First-principles data

## PdAl (P213)
linear response in PBEsol results
λ_ep: 0.20